Computed values

an O vacancy in amorphous In-Ga-Zn oxide (In:Ga:Zn = 1:4:1), 174-atom sample no. 6 by HSE06 (relaxed in HSE06) (remark: a learned potential made the glass; not checked against measurements; the RPA puts such levels lower in energy) → transition level below conduction band (+2/0, between each charge's most stable site) 0.24 eV
O on B's site beside O on N's site in free-standing monolayer h-BN by r2SCAN+rVV10 (remark: the same atoms are lower as another defect; the conduction band edge is a weakly bound state; such values missed their lab check) → transition level below conduction band (+1/0) 5.62 eV, transition level below conduction band (0/-1) 1.10 eV
Cl-for-O substitution in amorphous Ga-Zn oxide with 1 Ga to every 1 Zn, O site originally coordinated by two Ga at 1.83 and 1.88 Å and one Zn at 1.99 Å by DD-PBE0 (remark: a learned potential made the glass; not checked against measurements; one site in one model; one of its charges may have a lower form; includes a lasting rearrangement of the glass) → transition level below conduction band (+1/-1) 0.38 eV
O interstitial in amorphous Ga-Zn-O (Ga:Zn = 1:5), where at net charge 0 the defect is a peroxide dumbbell, its two O ends bound to Zn at 2.02/2.03/2.10 Å and 1.96/2.16 Å respectively by HSE (remark: a learned potential made the glass; not checked against measurements, and a related check on crystals missed; the RPA puts such levels lower in energy; one site in one model; a lower form exists; includes a lasting rearrangement of the glass) → transition level below conduction band (0/-2) 1.07 eV
H at an interstitial site in amorphous In-Sn-Zn oxide (In:Sn:Zn = 4:1:1 at. ratio), 150-atom supercell, sample 3 by HSE (remark: a learned potential made the glass; not checked against measurements; the RPA puts such levels lower in energy) → transition level below conduction band (+1/-1, between each charge's most stable site, counting only the hydride at -1) -1.42 eV, transition level below conduction band (+1/-1, between each charge's most stable site) -1.11 eV
Cl-for-O substitution in amorphous Ga-Zn oxide with 5 Ga to every 1 Zn, at an O site with original Ga–O bond lengths of 1.86, 1.86 and 1.95 Å by HSE (remark: a learned potential made the glass; not checked against measurements; one site in one model; one of its charges may have a lower form; the ion has left its site, so it's more like an interstitial near a neutral vacancy; includes a lasting rearrangement of the glass) → transition level below conduction band (+1/-1) 0.07 eV
O at an interstitial site in amorphous In-Ga-Zn oxide (In:Ga:Zn = 1:2:1 at. ratio), where the defect of charge 0 is a peroxide species, first O coordinated to Ga at 1.87 Å and Zn at 2.22 Å, second to Zn at 1.96 Å and In at 2.15 Å by HSE (remark: a learned potential made the glass; not checked against measurements, and a related check on crystals missed; the RPA puts such levels lower in energy; one site in one model; includes a lasting rearrangement of the glass) → transition level below conduction band (0/-2) 1.17 eV
substitutional F at the O site in low-density amorphous InGaZnO4 (ρ = 4.75 g/cm³), fourfold-coordinated O site, originally 1.88 Å from Ga, 2.10 and 2.22 Å from two In, 2.47 Å from Zn by r²SCAN (remark: a learned potential made the glass; not checked against measurements; one site in one model; may include the glass's own relaxation; includes a lasting rearrangement of the glass; a lower form of another sort isn't counted) → transition level below conduction band (+1/-1) -0.29 eV
rhombohedral TiBaO3, Fe_Ba by HSE (remark: less sure for a partly filled d or f shell; the carriers may be the host's own; a charge may not be stable; the host's gap is unsure; this method missed its lab check) → transition level below conduction band (0/-2) 0.61 eV
O at an interstitial site in amorphous In-Ga-Zn oxide (In:Ga:Zn = 2:1:1 at. ratio), site whose q = 0 relaxed structure is a peroxide, In–O distances 2.25 and 2.34 Å to one O and 2.23, 2.29 and 2.30 Å to its partner by HSE (remark: a learned potential made the glass; not checked against measurements, and a related check on crystals missed; the RPA puts such levels lower in energy; one site in one model; includes a lasting rearrangement of the glass) → transition level below conduction band (0/-2) 0.79 eV
H at an interstitial site in amorphous In-Hf-Zn oxide (In:Hf:Zn = 3:1:2 at. ratio), 145-atom supercell, sample 6 by HSE (remark: a learned potential made the glass; not checked against measurements; the RPA puts such levels lower in energy) → transition level below conduction band (+1/-1, between each charge's most stable site, counting only the hydride at -1) -0.81 eV, transition level below conduction band (+1/-1, between each charge's most stable site) -0.21 eV
self-trapped holes (a peroxide at charge +2) in amorphous In-Ga-Zn oxide (In:Ga:Zn = 2:1:2), on atoms near (within a few Å) an O site at the VBM, original bonds O–Zn 1.91 Å, O–Zn 1.95 Å, O–In 2.04 Å, O–Zn 2.22 Å by HSE (remark: a learned potential made the glass; not checked against measurements, and a related check on crystals missed; a single hole may be bound too weakly; one site in one model) → transition level below conduction band (+2/+1) 1.28 eV, transition level above valence band (+2/+1) 1.10 eV
H at an interstitial site in amorphous In-Ga-Sn oxide (In:Ga:Sn = 4:1:1 at. ratio), 155-atom supercell, sample 6 by HISS (remark: a learned potential made the glass; not checked against measurements) → transition level below conduction band (+1/-1, between each charge's most stable site, counting only the hydride at -1) -1.07 eV, transition level below conduction band (+1/-1, between each charge's most stable site) -0.43 eV
quartz-type GeO2, Zn_i by DD-RSH-CAM (remark: a lower state may be missing; the host's gap may be too wide; this method missed its lab check) → transition level below conduction band (+2/0) 2.43 eV